First-principles data

[rev-vdW-DF2] CH2CH2I adsorbed on Mo(110) (remark: some starts fell apart, so it may be short-lived): net Bader charge on the adsorbate = -0.57 e, work function change on adsorption (one adsorbate per 1.12 nm²) = 0.24 eV, highest harmonic wavenumber of the adsorbate = 3061 cm-1
[r2SCAN-D4//ωB97X-D3(BJ)] gas-phase dissociation MgH(tBu) → MgH + tBu (remark: not checked against measurements): bond dissociation energy at 0 K = 1.67 eV
[PBEsol + transition-state theory with r2SCAN vibrations] adsorbed Si atom on Si/Ta-terminated Ta2Si(101) (CuAl2 structure), ideal cut, lowest-energy termination (remark: the same calculation in r2SCAN missed its lab check on pure metals' adatoms; this ideal face wouldn't be stable in equilibrium; the path runs obliquely to this direction): log10 of the defect's own diffusion coefficient in cm²/s at 300 °C (along [-1-11]) = -20.6
[PBE0-D3(BJ)] gas-phase reaction NbCl5(NMe3) → NbCl5 + NMe3 (remark: not checked against measurements): bond dissociation enthalpy at 298 K = 85.3 kJ/mol, reaction entropy at 298 K and 1 bar = 183 J/(mol K)
[scalar-relativistic r2SCAN] pair of neutral F and Pt atoms in vacuum, lowest electronic state found, the interaction energy over the bare nuclei's repulsion (remark: not checked against measurements): screening function (0.6 Å apart) = 0.0336, screening function (0.7 Å apart) = 0.0220
[ωB97M-V/SMD//B3LYP-D4] hydrolytic cleavage of the gallium–antimony bond of the GaSb model compound Ga(OH)2(H2O)-SbH2 by H2O in an aqueous medium, 3 further explicit waters, in pure water, hydrolysis (remark: this method missed its lab check; the metal has fewer neighbors than in many solids, so may react far more easily than its film; the metal may hold too few waters; ωB97M-V's barriers on metals are below measured ones): gas-phase electronic part of the Gibbs energy barrier at 25 °C = 157.7 kJ/mol, continuum solvation part of the Gibbs energy barrier at 25 °C = -40.5 kJ/mol, zero-point part of the Gibbs energy barrier at 25 °C = -15.8 kJ/mol, thermal enthalpy part of the Gibbs energy barrier at 25 °C = -1.4 kJ/mol, entropic (-TΔS) part of the Gibbs energy barrier at 25 °C = 3.9 kJ/mol
[RPBE on rescaled r2SCAN geometries] MoP (No. 187), suspended 0.81 nm diameter [10-10]-oriented nanowire, 20 atoms per repeat, as Mo10P10 (remark: not checked against measurements; partly reconstructed from the ideal cut): excess energy over the bulk crystal (0 K) = 0.935 eV/atom, excess energy per nominal surface area (0 K) = 2.08 J/m²
[ωB97M-V/SMD//B3LYP-D4] aqueous-phase attack of the OH⁻ ion that cleaves the Si–N bond of Si(NHSiH3)3-NH2 (a cluster representing silicon nitride), 3 further explicit waters, etchant at 1 mol/L, associative path (remark: this method missed its lab check): electronic energy of the reactant complex relative to the separated reactants = -36.8 kJ/mol, electronic energy of the first transition state relative to the separated reactants (Si-O forms) = -17.3 kJ/mol, electronic energy of the first intermediate relative to the separated reactants (adduct) = -55.9 kJ/mol, electronic energy of the second transition state relative to the separated reactants (H transfer) = -44.8 kJ/mol, electronic energy of the second intermediate relative to the separated reactants (adduct) = -72.3 kJ/mol, electronic energy of the third transition state relative to the separated reactants (Si-N breaks and H transfer) = -62.7 kJ/mol
[rev-vdW-DF2] 5-layer stack of WSe2 in AbA BcB CaC AbA BaB stacking, sites lettered from the bottom, anions in capitals (remark: not checked against measurements): spacing between the facing atomic planes of layers 1 and 2 (from the bottom) = 3.185 Å, spacing between the facing atomic planes of layers 2 and 3 (from the bottom) = 3.185 Å, spacing between the facing atomic planes of layers 3 and 4 (from the bottom) = 3.185 Å, spacing between the facing atomic planes of layers 4 and 5 (from the bottom) = 3.176 Å
[hybrid DFT (HSE06)] Hf2Ni3Si4 (No. 64), r2SCAN structure, axes a < c < b: mean Fermi velocity = 5.60 ×10⁵ m/s
[PBEsol ΔSCF on r2SCAN geometries] 2H-WS2 (P63/mmc), interstitial H, 2H polytype, at the measured lattice, charge -1, atom: W with 6 S at 2.37 to 2.71 Å, 4.2 Å from the defect (remark: such values missed their lab check, which had only other elements): core-level W 4f binding-energy shift (relative to the perfect crystal) = -0.97 eV
[DFT (LDA)] stack of α-In2Se3-type Ga2Se3 (fourfold side down), α-In2Se3-type Ga2Se3 (fourfold side down) and α-In2Se3-type Ga2Se3 (fourfold side up) (bottom to top) in AbBcA BaAcB AcBbA stacking, sites lettered from the bottom, anions in capitals (remark: not checked against measurements): lattice constant (fixed at the lone layer's) = 3.736 Å
[RPBE] adsorbed HF on bare Ta(110), coverage 0.81 per nm², reacted: split into F (on Ta) and H (on Ta), 1 F-H bond opened (remark: the same calculation in r2SCAN+rVV10 missed its lab check; other products may be lower): reactive adsorption energy from the gas (negative if exothermic) = -2.47 eV
[HSE06-D3//r2SCAN+rVV10] HI on clean Si(100)-p(2×2) with buckled dimers, coverage 0.85 per nm², intact (remark: the same calculation in r2SCAN+rVV10 missed its lab check; at best metastable, as a reacted form is lower in r2SCAN+rVV10): adsorption energy (negative if bound) = -0.35 eV
[DD-PBE0 on HSE06 geometries] rock-salt MgO, Mg vacancy, charge -1, spin 1/2, about C4v symmetry, nucleus: Mg with 6 O at 2.02 to 2.15 Å, 2.15 Å from the atom with the most spin, mean of 4 alike (remark: HSE06, which gave the structure, may spread the hole too far; the isotropic part lacks core polarization): isotropic ²⁵Mg hyperfine coupling a = 2.06 MHz, axial ²⁵Mg hyperfine coupling b (A∥ = a + 2b) = -0.25 MHz
[r2SCAN+rVV10] wurtzite-type ZnO with beryllium substituted on 25% of the cation sites, (0001) film at +2% biaxial strain, one quasi-random Zn36Be12O48 cell (remark: this method missed its lab check): optical permittivity perpendicular to c = 3.91, optical permittivity along c = 3.94
[DFT (LDA)] Ca-Ti co-doped wurtzite AlN with 8.33% Ca and 8.33% Ti on the cation sites, (0001) film at +3% biaxial strain, one quasi-random Al40Ca4Ti4N48 cell, single domain (remark: the same calculation in r2SCAN+rVV10 missed its lab check): piezoelectric constant d33,f of a clamped film (along its normal) = 14.11 pm/V
[RPBE] atomic Cl adsorbed on bare Re(0001), coverage 0.95 per nm²: shortest bond from adsorbate Cl to surface Re = 2.55 Å
[LAK on r2SCAN geometries] amorphous InGaZnO_x (In/Ga/Zn molar ratio 1/1/4), Ga atom (neighbours O at 1.84, 1.84 and 1.89 Å; nearest metal Zn at 2.91 Å; 1.83 Å from the defect) with the most spin in its sphere at an O vacancy (charge +1; the missing O was bonded to 2 Ga and 2 Zn; nearest metals Ga at 1.8 Å, Ga at 1.9 Å, Zn at 2.5 Å, Zn at 2.7 Å and Zn at 3.3 Å) (remark: not checked against measurements; a learned potential made the glass; it may ionize in a larger cell; the isotropic part lacks core polarization; this form is never the stable one in HSE06): isotropic ⁶⁹Ga hyperfine coupling = 2125 MHz, principal ⁶⁹Ga hyperfine value (smallest in size) = 2061 MHz, principal ⁶⁹Ga hyperfine value (middle in size) = 2064 MHz, principal ⁶⁹Ga hyperfine value (largest in size) = 2251 MHz
[r2SCAN+rVV10] Nb on Ti's site in free-standing monolayer TiS3 (remark: such values missed their lab check): transition level above valence band (+1/0) = 0.10 eV, transition level below conduction band (+1/0) = 0.42 eV, transition level relative to the vacuum level (+1/0) = -5.49 eV
[RPBE + defect scattering theory] Rh (No. 225), substitutional Se atom: residual resistivity in the dilute limit = 4.35 μΩ cm per at.%
[HSE06 (relaxed in HSE06)] Cl_O defect in a-In-Ga-Zn-O with a cation ratio of In:Ga:Zn = 1:2:1, at an O site originally bonded to Ga at 1.95 Å, Ga at 1.98 Å, Zn at 2.03 Å, In at 2.16 Å (remark: a learned potential made the glass; not checked against measurements; one site in one model): transition level below conduction band (+1/-1) = -0.48 eV
[r2SCAN+rVV10] parallel InSe bilayer along the AbbA BccB → AbbA CaaC sliding path, at +2% biaxial strain, sites lettered from the bottom, anions in capitals (remark: not checked against measurements): energy of a shear domain wall (Frenkel-Kontorova model) = 0.682 eV/nm, energy of a tensile domain wall (Frenkel-Kontorova model) = 1.115 eV/nm, width of a tensile domain wall (Frenkel-Kontorova model) = 5.51 nm
[transition-state theory on rev-vdW-DF2//r2SCAN+rVV10] methylated amorphous SiO2 (a model of SiOCH), with 2.8 Si-CH3 and 1.4 OH per nm², reaction AcOH → OAc* + H* (by O-H scission, opening one of the surface's Si-O bonds; AcOH = acetic acid), 1.45 nm² cell, gas at 10 Pa (remark: this method missed its lab check on sticking probabilities; a lower, reacted state exists; one patch of a glass that a learned potential made; the product can fall back, so it assumes a further step that takes 1 s; the slab may have a lower form; with estimated vibrations): log10 of the net rate per site in s⁻¹, ignoring competing reactions (150 °C) = -17.2, log10 of the net rate per site in s⁻¹, ignoring competing reactions (250 °C) = -16.6, log10 of the net rate per site in s⁻¹, ignoring competing reactions (350 °C) = -16.3, log10 of the net rate per site in s⁻¹, ignoring competing reactions (450 °C) = -16.0
[PBE0-D3(BJ)/SMD//B3LYP-D4] scission of the germanium–oxygen bond in GeF3-OSiH3 (a molecular model for the oxide of SiGe) by H3PO4 in water, 3 further explicit waters, etchant at 1 mol/L, associative path (remark: this method missed its lab check; the change with temperature is unreliable): log10 of the Eyring rate per bond in s⁻¹ (80 °C, 1 mol/L of etchant) = 5.7, log10 of the Eyring rate per bond in s⁻¹ (160 °C, 1 mol/L of etchant) = 5.8
[HSE06 on r2SCAN geometries] amorphous InGaZnO_x (In/Ga/Zn molar ratio 3/1/1), In atom (bonded to 5 O and 1 H; to 5 O without the defect; 2.00 Å from the defect) at an O vacancy holding one H (charge -1; as H on metal; the missing O was bonded to 2 In and 1 Zn; nearest metals Ga at 1.1 Å, Zn at 1.8 Å, Zn at 2.0 Å, In at 3.3 Å and Zn at 3.4 Å) (remark: such values missed their lab check, which had only other elements; a learned potential made the glass; it may ionize in a larger cell; metals trap two of the electrons, and in HSE06 such forms are almost never as stable as charge +1; the sign means little, as η is near 1): quadrupole coupling C_Q of ¹¹⁵In = -140 MHz
[r2SCAN on r2SCAN+rVV10 geometries] bare Ru(0001) surface, intact adsorbed CF, coverage 0.99 per nm²: work function with the adsorbate = 5.23 eV
[scalar-relativistic MP2] pair of neutral Cu and As atoms in vacuum, lowest electronic state found, relative to the separate atoms (remark: not checked against measurements): interaction energy (0.25 Å apart) = 9804.8 eV, interaction energy (0.7 Å apart) = 482.9 eV, interaction energy (0.8 Å apart) = 287.6 eV, interaction energy (0.9 Å apart) = 166.9 eV, interaction energy (1 Å apart) = 98.32 eV, interaction energy (1.1 Å apart) = 59.35 eV
[PBE0-D3(BJ) on r2SCAN+rVV10 geometries] H-free amorphous silicon oxycarbide with 9 at.% C (Si42C10O64 model), reaction Si-C + NH3 → Si-NH2 + H-C of one molecule with one Si-C bond, at one 1.89 Å bond picked as typical, with the attacked Si bonded to 2 O and 2 C, and the leaving C to 4 Si at angles of 84°, 103° and 112° to the bond (remark: barely checked against measurements; the glass is a bond-switching model; other bonds change too; probably about 0.2 eV too low, to judge by coupled cluster on molecules; includes the molecule's move from another atom, where it may react more easily): activation barrier (from the molecule's lowest state beside the bond) = 3.00 eV
[transition-state theory on ωB97M-V//PBE0-D3(BJ)] the gas-phase reaction Rh(EtCp)(chd) + NH3 → Rh(NH2)(chd) + EtCpH, chd: 1,3-cyclohexadiene (remark: not checked against measurements; the saddle lies below the separated products; the barrier from the reactants' complex may be much higher): log10 of the rate per molecule in s⁻¹ under 100 Pa of the co-reactant (200 °C) = -16.9, log10 of the rate per molecule in s⁻¹ under 100 Pa of the co-reactant (300 °C) = -13.5, log10 of the rate per molecule in s⁻¹ under 100 Pa of the co-reactant (400 °C) = -11.2
[ωB97M-V//ωB97X-D3(BJ)] gaseous TiCl(OH)2, name: chlorodihydroxotitanium (remark: not checked against measurements): vertical ionization energy = 8.41 eV, adiabatic ionization energy = 8.09 eV, vertical electron affinity = 0.36 eV
[transition-state theory with Eckart tunneling on PW6B95-D3(BJ)//ωB97X-D3(BJ)] gas-phase conversion of Al(CH3)2Cl to Al(NH2NH)(CH3)Cl via protonolysis by N2H4 with release of CH4 (remark: the same calculation in ωB97M-V missed its lab check on rates): log10 of the rate constant in cm³ molecule⁻¹ s⁻¹ (100 °C, high-pressure limit) = -16.9, log10 of the rate constant in cm³ molecule⁻¹ s⁻¹ (200 °C, high-pressure limit) = -16.5, log10 of the rate constant in cm³ molecule⁻¹ s⁻¹ (300 °C, high-pressure limit) = -16.1, log10 of the rate constant in cm³ molecule⁻¹ s⁻¹ (400 °C, high-pressure limit) = -15.8